Simulation summary

| Formula | System | Functional | Remark | Result |
|---|---|---|---|---|
| F-43m InAs host with cadmium incorporated at 3.12% of the indium lattice positions (5.6×10²⁰ cm⁻³) | periodic impurity array (q = 0), undoped r2SCAN+rVV10 latt. params., w/o SOC | LAK on r2SCAN geometries | not checked against measurements | shift of the valence band edge on doping (aligned at the host's cores) 0.074 eV; spectral weight kept by the valence band edge 98 %; share of the valence band edge on Cd 2.1 %; shift of the conduction band edge on doping (aligned at the host's cores) 0.065 eV; spectral weight kept by the conduction band edge 99 %; share of the conduction band edge on Cd 1.1 % |
| Ge-doped In₂O₃ (Ia-3, 9.5×10²⁰ cm⁻³, 3.12% of In sites substituted) | neutral dopants periodically arranged on sites of symmetry -3 with 6-fold oxygen coordination, undoped lattice constants from r2SCAN, SOC omitted | TASK on r2SCAN geometries | not checked against measurements; another form is close in energy, and other methods may prefer it | shift of the valence band edge on doping (aligned at the host's cores) -0.015 eV; spectral weight kept by the valence band edge 93 %; share of the valence band edge on Ge 0.0 %; shift of the conduction band edge on doping (aligned at the host's cores) -0.156 eV; spectral weight kept by the conduction band edge 97 %; share of the conduction band edge on Ge 2.7 % |
| As-substituted 4H-SiC (P63mc, dopant concentration 3.8×10²⁰ cm⁻³, 0.781% of C positions) | neutral dopant in a periodic supercell, hexagonal site with 4 Si neighbors, undoped r2SCAN lattice parameters, 3m site symmetry, without SOC | LAK on r2SCAN geometries | not checked against measurements; another form is close in energy, and other methods may prefer it | shift of the valence band edge on doping (aligned at the host's cores) 0.014 eV; spectral weight kept by the valence band edge 98 %; share of the valence band edge on As 2.0 %; shift of the conduction band edge on doping (aligned at the host's cores) -0.066 eV; spectral weight kept by the conduction band edge 90 %; share of the conduction band edge on As 1.0 % |
| SnO2 (P42/mnm) with Hf on 3.12% of the Sn sites (8.6×10²⁰ cm⁻³) | periodic array of neutral dopants, at the undoped r2SCAN lattice, no spin-orbit coupling | HSE06 on r2SCAN geometries | not checked against measurements | shift of the valence band edge on doping (aligned at the host's cores) 0.005 eV; spectral weight kept by the valence band edge 100 %; share of the valence band edge on Hf 0.0 %; shift of the conduction band edge on doping (aligned at the host's cores) 0.120 eV; spectral weight kept by the conduction band edge 97 %; share of the conduction band edge on Hf 0.6 % |
| SnO2 (P42/mnm) with H on 1.56% of the O sites (8.6×10²⁰ cm⁻³) | periodic array of neutral dopants, at the undoped r2SCAN lattice, no spin-orbit coupling | HSE06 on r2SCAN geometries | not checked against measurements | shift of the valence band edge on doping (aligned at the host's cores) -0.033 eV; spectral weight kept by the valence band edge 96 %; share of the valence band edge on H 0.0 %; shift of the conduction band edge on doping (aligned at the host's cores) 0.080 eV; spectral weight kept by the conduction band edge 95 %; share of the conduction band edge on H 1.4 % |
| B-substituted 4H-SiC (P63mc, dopant concentration 7.6×10²⁰ cm⁻³, 1.56% of Si positions) | neutral dopant in a periodic supercell, hexagonal site with 4 C neighbors, undoped r2SCAN lattice parameters, 3m site symmetry, without SOC | r²SCAN | not checked against measurements; another form is close in energy, and other methods may prefer it | shift of the valence band edge on doping (aligned at the host's cores) 0.098 eV; spectral weight kept by the valence band edge 94 %; share of the valence band edge on B 1.1 %; shift of the conduction band edge on doping (aligned at the host's cores) 0.063 eV; spectral weight kept by the conduction band edge 99 %; share of the conduction band edge on B 0.1 % |
| bulk ZnO (P63mc) in which strontium occupies 6.25% of the zinc positions (impurity density 2.6×10²¹ cm⁻³) | non-SOC calculation, ordered array of neutral impurities, host at its undoped r2SCAN lattice constants | TASK on r2SCAN geometries | not checked against measurements | shift of the valence band edge on doping (aligned at the host's cores) 0.074 eV; spectral weight kept by the valence band edge 79 %; share of the valence band edge on Sr 0.4 %; shift of the conduction band edge on doping (aligned at the host's cores) 0.174 eV; spectral weight kept by the conduction band edge 89 %; share of the conduction band edge on Sr 1.3 % |
| bulk Ge (Fd-3m) containing Al_Ge defects at a site fraction of 1.56% (6.8×10²⁰ cm⁻³) | periodic arrangement of neutral dopant atoms, undoped bulk r2SCAN cell dimensions, without spin-orbit coupling, E_CBM evaluated at L | HSE06 on r2SCAN geometries | not checked against measurements | shift of the valence band edge on doping (aligned at the host's cores) 0.092 eV; spectral weight kept by the valence band edge 98 %; share of the valence band edge on Al 1.2 %; shift of the conduction band edge on doping (aligned at the host's cores) 0.060 eV; spectral weight kept by the conduction band edge 96 %; share of the conduction band edge on Al 0.5 % |
| F-43m InAs host with carbon incorporated at 3.12% of the arsenic lattice positions (5.6×10²⁰ cm⁻³) | periodic impurity array (q = 0), undoped r2SCAN+rVV10 latt. params., w/o SOC | LAK on r2SCAN geometries | not checked against measurements | shift of the valence band edge on doping (aligned at the host's cores) 0.036 eV; spectral weight kept by the valence band edge 98 %; share of the valence band edge on C 2.1 %; shift of the conduction band edge on doping (aligned at the host's cores) -0.071 eV; spectral weight kept by the conduction band edge 96 %; share of the conduction band edge on C 2.2 % |
| F-43m SiGe host with antimony incorporated at 1.56% of the silicon lattice positions (3.7×10²⁰ cm⁻³) | ordered alloy supercell, periodic charge-neutral doping, pristine r2SCAN lattice constants, SOC not included | LAK on r2SCAN geometries | not checked against measurements | shift of the valence band edge on doping (aligned at the host's cores) -0.020 eV; spectral weight kept by the valence band edge 100 %; share of the valence band edge on Sb 1.2 %; shift of the conduction band edge on doping (aligned at the host's cores) -0.034 eV; spectral weight kept by the conduction band edge 99 %; share of the conduction band edge on Sb 3.0 % |
| β-Ga2O3 (C2/m) with B on 4.17% of the Ga sites (1.6×10²¹ cm⁻³) | periodic array of neutral dopants, site beside 4 O, at the undoped r2SCAN lattice, site symmetry m, no spin-orbit coupling | HSE06 on r2SCAN geometries | not checked against measurements; another form is close in energy, and other methods may prefer it | shift of the valence band edge on doping (aligned at the host's cores) 0.036 eV; spectral weight kept by the valence band edge 74 %; share of the valence band edge on B 0.0 %; shift of the conduction band edge on doping (aligned at the host's cores) 0.034 eV; spectral weight kept by the conduction band edge 97 %; share of the conduction band edge on B 0.7 % |
| Cl-doped 2H-WS₂ (P63/mmc) with 1% of S sites substituted (3.7×10²⁰ cm⁻³) | layered bulk, neutral dopants in a periodic supercell, undoped r2SCAN+rVV10 lattice parameters, without SOC | LAK on r2SCAN+rVV10 geometries | not checked against measurements; its carriers are neither clearly free nor bound | shift of the valence band edge on doping (aligned at the host's cores) -0.016 eV; spectral weight kept by the valence band edge 99 %; share of the valence band edge on Cl 0.1 %; spin splitting of the valence band edge (minority minus majority) 0.015 eV |
| InP (F-43m) with Ge on 3.12% of the In sites (6.1×10²⁰ cm⁻³) | periodic array of neutral dopants, at the undoped r2SCAN+rVV10 lattice, no spin-orbit coupling | LAK on r2SCAN geometries | not checked against measurements; its carriers are neither clearly free nor bound | shift of the valence band edge on doping (aligned at the host's cores) -0.029 eV; spectral weight kept by the valence band edge 99 %; share of the valence band edge on Ge 0.3 %; spin splitting of the valence band edge (minority minus majority) 0.013 eV |
| β-Ga₂O₃ (C2/m) containing Hf_Ga defects at 9.5×10²⁰ cm⁻³ (2.5% of all Ga sites) | periodic neutral impurity centers, 6 O in the first coordination shell, pristine r2SCAN lattice vectors, non-SOC calculation | r²SCAN | not checked against measurements | shift of the valence band edge on doping (aligned at the host's cores) -0.039 eV; spectral weight kept by the valence band edge 96 %; share of the valence band edge on Hf 0.0 %; shift of the conduction band edge on doping (aligned at the host's cores) 0.028 eV; spectral weight kept by the conduction band edge 98 %; share of the conduction band edge on Hf 0.7 % |
| bulk Ge (Fd-3m) containing In_Ge defects at a site fraction of 1.56% (6.8×10²⁰ cm⁻³) | periodic arrangement of neutral dopant atoms, undoped bulk r2SCAN cell dimensions, without spin-orbit coupling, E_CBM evaluated at L | TASK on r2SCAN geometries | not checked against measurements | shift of the valence band edge on doping (aligned at the host's cores) 0.139 eV; spectral weight kept by the valence band edge 94 %; share of the valence band edge on In 3.5 %; shift of the conduction band edge on doping (aligned at the host's cores) 0.063 eV; spectral weight kept by the conduction band edge 96 %; share of the conduction band edge on In 0.5 % |
| Si (Fd-3m) with B on 1.85% of the Si sites (9.2×10²⁰ cm⁻³) | periodic array of neutral dopants, at the undoped r2SCAN lattice, no spin-orbit coupling | HSE06 on r2SCAN geometries | not checked against measurements | shift of the valence band edge on doping (aligned at the host's cores) 0.128 eV; spectral weight kept by the valence band edge 99 %; share of the valence band edge on B 2.5 %; shift of the conduction band edge on doping (aligned at the host's cores) 0.077 eV; spectral weight kept by the conduction band edge 99 %; share of the conduction band edge on B 0.7 % |